First-principles data

DFT-PBEsol gives substitutional niobium on the hafnium site (6-fold site) in Ti2Ni-type Hf2Rh (1 in 16) a density of states within about 0.4 eV of the Fermi level of 0.970 states/eV per atom.

DFT-HSE06 predicts that BaPbHgO2Br2 (Cm) has a shortest distance between two atoms of 2.009 Å.

r2SCAN+rVV10 gives Mg2Pb5S5Se2 (Cm) a calculated widest gap near the Fermi level of 0.349 eV and a calculated gap between filled and empty levels of 0.349 eV.

MACE-MPA-0 (machine-learned potential) predicts that ordered Si2.5Ge0.5SnC (Cm) has an energy of formation of 0.3 eV/atom.

r2SCAN+D3(BJ) gives HfZrN2 (Pmmn) a density of states within about 0.4 eV of the Fermi level of 0.240 states/eV per atom.

MACE-MPA-0+D3(BJ) (machine-learned potential) gives Sb6Se6Te2S (Cm) a shear modulus (Hill average) of 14.84 GPa, a Young's modulus (Hill average) of 38.14 GPa, a highest zone-centre vibration of the computed cell of 226.4 cm⁻¹, an energy of mixing from Sb2Se2Te and Sb2Se2S in the R3m structure of 5.731 meV/atom and a Poisson's ratio (Hill average) of 0.285.

r2SCAN-L gives a neutral carbon monovacancy (next to 6 Ti) in HfNbTi3C5 (I4mm) (50-atom cell) a density of states within about 0.4 eV of the Fermi level of 0.241 states/eV per atom.

BEEF-vdW predicts that Ca2Ti3O8(1 1 0) surface (C2/m) (10.4 Å film) has an electron affinity of 3.3 eV.

DFT-HSE06 predicts that substitutional lead on the silicon site in L12 trinickel silicide (1 in 8) has a substitution energy of 2.8 eV.

rVV10 predicts that substitutional bromine on the iodine site in AlICl6 (P2_1) (1 in 6) has a substitution energy of 1.1 eV.

MACE-MPA-0 (machine-learned potential) gives substitutional lead on the scandium site in CrB-type scandium monosilicide (1 in 14) a substitution energy of 3.3 eV.

r2SCAN+D3(BJ) gives CaPd6As4 (P-6m2) a density of states within about 0.4 eV of the Fermi level of 0.504 states/eV per atom.

DFT-PBEsol gives SrAg4Ge2 (Cmmm) a bulk modulus of 79 GPa.

SOGGA gives substitutional selenium on the arsenic site in aluminium arsenide (AlAs) (P4_2/mnm) (1 in 16) a calculated widest gap near the Fermi level of 1.190 eV and a calculated gap between filled and empty levels of 0.000 eV. When undoped AlAs (F-43m) is measured, the band gap is 2.16 eV (298 K).

DFT-HSE06 predicts that substitutional arsenic on the carbon site (site 2 of 2) in 4H-carborundum (2.78% As) has a calculated widest gap near the Fermi level of 2.867 eV and a calculated gap between filled and empty levels of 0.000 eV. Experiment gives undoped SiC (4H, P63mc) a band gap of 3.3 eV (approximate).

optB88-vdW gives substitutional arsenic on the oxygen site (site 1 of 2) in tritin tetraoxide (Sn3O4) (P2_1/c) (1 in 16) (remark: doubtful: it includes the strain energy of another functional's geometry) a substitution energy of 4.9 eV.